Calculated properties

crystal  space group  system  functional  remark  result
monoclinic ZrO2  No. 14  pair made of a lanthanum-for-zirconium substitution and an interstitial hydrogen atom, charge -1, spin 1/2, about C1 symmetry, nucleus: La with 7 O at 2.26 to 2.46 Å, part of the defect, 3.61 Å from the atom with the most spin  r2SCAN on HSE06 geometries  this charge is never the stable one  atomic spin population (Voronoi partitioning) 0.006 electrons
α-Al2O3  R-3c  Ta on Al's site, charge -3, spin 1/2, about C1 symmetry, nucleus: Ta with 6 O at 2.10 to 2.24 Å, part of the defect and with the most spin  PBEsol on HSE06 geometries  this charge is never the stable one  atomic spin population (Voronoi partitioning) 0.592 electrons
HfO2  Pca21  W on Hf's site, charge 0, spin 1, about C1 symmetry, nucleus: Hf with 7 O at 2.04 to 2.25 Å, 3.51 Å from the atom with the most spin  r2SCAN on HSE06 geometries  the electron may be partly the host's own  atomic spin population (Voronoi partitioning) 0.003 electrons
GaP  -  silicon-for-phosphorus substitution, charge 0, spin 1/2, about Cs symmetry, nucleus: Si with 4 Ga at 2.36 to 2.45 Å, part of the defect and with the most spin  HSE06  probably depends on the cell's size; sensitive to the k-mesh  atomic spin population (Voronoi partitioning) 0.218 electrons; spin-up minus spin-down s occupation in the atom's PAW sphere 0.002 electrons; p contribution to the site's PAW-sphere spin magnetisation 0.092 electrons; d-projected spin magnetization within the atom's PAW sphere 0.003 electrons
4H-SiC  -  pair made of a nitrogen-for-carbon substitution and a titanium-for-silicon substitution, 4H polytype, charge 0, spin 1/2, on the hexagonal site of C and the quasi-cubic site of Si, about Cs symmetry, nucleus: Ti with 3 C at 2.01 to 2.13 Å and 1 N at 2.11 Å, part of the defect and with the most spin  r2SCAN on HSE06 geometries  -  atomic spin population (Voronoi partitioning) 0.794 electrons
Si  -  pair made of a substitutional gallium atom and a substitutional sulfur atom, charge 0, spin 1/2, about C3v symmetry, nucleus: Ga with 3 Si at 2.38 Å and 1 S at 2.59 Å, part of the defect, 4.0 Å from the atom with the most spin  HSE06  probably depends on the cell's size  atomic spin population (Voronoi partitioning) 0.024 electrons; spin-up minus spin-down s occupation in the atom's PAW sphere 0.001 electrons; p contribution to the site's PAW-sphere spin magnetisation 0.013 electrons
β-Si3N4  -  palladium-for-silicon substitution, charge 0, spin 1, about C1 symmetry, nucleus: Si with 4 N at 1.69 to 1.74 Å, 3.1 Å from the atom with the most spin  DD-PBE0 on HSE06 geometries  the ground state is unsure  atomic spin population (Voronoi partitioning) 0.007 electrons
hafnon (HfSiO4)  -  titanium-for-hafnium substitution, charge -1, spin 1/2, about D2d symmetry, nucleus: O with 1 Si at 1.62 Å and 2 Hf at 2.12 to 2.25 Å, 4.05 Å from the atom with the most spin, mean of 8 alike  r2SCAN on HSE06 geometries  -  atomic spin population (Voronoi partitioning) 0.000 electrons